Within HSE06, BiBaK (space group Pnma) is found to have a volume per atom of 43 Å3/atom. Lu3Al (space group P-62m) was studied in PBE, where its volume per atom equals 26 Å3/atom. AlZnZr (space group Imma) was studied in r2SCAN, where its volume per atom equals 17 Å3/atom. Nd<sub>2</sub>BaS<sub>4</sub> (space group I-42d) was studied in r2SCAN, where its volume per atom equals 25 Å3/atom. Within r2SCAN, cubic Rb<sub>2</sub>Te is found to have a volume per atom of 52 Å3/atom. AlLaGeH (space group P3m1) was studied in PBEsol, where its volume per atom equals 18 Å3/atom. Within r2SCAN+rVV10, SnCs<sub>2</sub>ICl<sub>3</sub> (space group Aem2) is found to have a volume per atom of 39 Å3/atom. PdNiSb (space group P4/nmm) was studied in PBE, where its volume per atom equals 17 Å3/atom. Cu<sub>3</sub>CsS<sub>3</sub> (space group P-62m) was studied in r2SCAN+rVV10, where its volume per atom equals 31 Å3/atom. AuNa<sub>2</sub>SbTe<sub>4</sub> (space group I-42m) was studied in r2SCAN+rVV10, where its volume per atom equals 29 Å3/atom. Within HSE06, Ca2BiAlO6 (space group R-3) is found to have a volume per atom of 12 Å3/atom. Be<sub>15</sub>Ni<sub>8</sub>Hf<sub>6</sub> (space group Fm-3m) was studied in r2SCAN, where its volume per atom equals 11 Å3/atom. Within r2SCAN, Ba2CuSe (space group Cmcm) is found to have a volume per atom of 36 Å3/atom. Within r2SCAN+rVV10, Tl<sub>2</sub>Te<sub>3</sub>P<sub>2</sub>F<sub>12</sub> (space group P1) is found to have a volume per atom of 19 Å3/atom. BiBeLi (space group Pnma) was studied in r2SCAN+rVV10, where its volume per atom equals 19 Å3/atom. Ga<sub>2</sub>YLa<sub>2</sub> (space group P4/mbm) was studied in PBEsol, where its volume per atom equals 27 Å3/atom.